First-principles data

At the r²SCAN+D3(BJ)-ATM+SOC level, Hf substituting for In (site 2 of 2) in In2GaAs3 (R3) (1 in 8) (remark: doubtful: it includes the strain energy of another functional's geometry) shows a substitution energy E_sub of 0.5 eV. According to PET-OMat-S (machine-learned potential), MnRuRhSi (F-43m) has a volume of 13 Å^3/atom. According to LDA, Zn_Al (next to 4 Al, 2 Nb and 6 Ti) in orthorhombic Ti₂NbAl₃ (Cmmm) (1 in 18) has a near-Fermi-level density of states (DOS, window half-width ≈ 0.4 eV) of 0.730 states/eV per atom. According to optB88-vdW, a (110) slab of Mg₄Ag₅Zn (about 9 Å thick) has a WF of 3.9 eV. According to rMS-RPBEl, the (112̄0) rhombohedral RbCrF₆ surface (R3̄) (7.5 Å film) (remark: doubtful: it includes the strain energy of another functional's geometry) has a surface energy σ of 0.0 J/m^2. According to rSCAN, tetragonal Mn₂AlZn (P4/mmm) has a near-Fermi-level density of states (DOS, window half-width ≈ 0.4 eV) of 0.493 states/eV per atom, a degree of spin polarisation around E_F of -39.08 % and a maximum spin magnetic moment on a single atom of 3.539 μB. According to GGA-PBEsol, the (100) tetragonal PtCu₃ surface (I4/mmm) (7.4 Å film) has a WF of 5.0 eV. At the r²SCAN+SOC level, monoclinic BiSb₃Se₆ (P2₁/m) (remark: doubtful: it includes the strain energy of another functional's geometry) shows an E_form of -0.3 eV atom⁻¹.